We ran r2SCAN on Cl at the Cu(111)/α-Al2O3(0001) coincidence interface with O-terminated α-Al2O3 (substitutional on Cu (2.7 Å from the interface plane, one solute per 0.72 nm²), 13:4 commensurate cells, misorientation 13.9°, Al2O3 strains -4.2% and -4.2%) (remark: not checked against measurements; an idealized interface, with no sites tried inside the Al2O3; the host has moments that may be an artifact) and found that its segregation energy from a substitutional site in bulk Cu (negative if bound) is -0.27 eV.

When gaseous PH2(hmds) (name: (bis(trimethylsilyl)amino)phosphine) is calculated with r²SCAN-D4//ωB97X-D3(BJ) (remark: not checked against measurements; the ion is at best metastable), the adiabatic electron affinity (the anion is in loosely held pieces) is -0.14 eV and the anion vertical detachment energy (the anion is in loosely held pieces) is 2.18 eV.

We ran optB88-vdW//rev-vdW-DF2 on the reaction CH3CH* → CH3* + CH* on Sc/Si-terminated ScSi(010) (axes c < a < b) (remark: not checked against measurements) and found that its reaction energy (each species adsorbed separately) is -0.51 eV.

We ran LAK on r²SCAN geometries on an O atom (bonded to 2 In and 2 Zn; 3.53 Å from the defect) at interstitial H (charge +1; as a hydroxyl; nearest metals Zn at 2.3 Å, Zn at 2.4 Å, Zn at 2.5 Å, Zn at 2.8 Å and In at 3.3 Å) in amorphous ternary oxide containing indium and zinc in a mole ratio of 1 to 3 (remark: such values missed their lab check; a learned potential made the glass; includes a lasting rearrangement of the glass) and found that its quadrupole coupling C_Q of ¹⁷O is 2.75 MHz.